First-principles data

Formula	System	Theory	ΔZPE of the transition state relative to the separated reactants [eV]	Change in the reaction energy on including ZPE, for separated reactants going to separated products [eV]
GaN (112̄0) surface, otherwise clean	reaction H2(g) + CH3* → H* + CH4(g) (exchange with a surface group; the molecule's H atom bonds to the surface group's C atom, and the rest of the molecule stays on the surface) at a surface Ga atom, a neighbouring N bears H, 1.14 nm² cell	r2SCAN+rVV10	0.06	0.16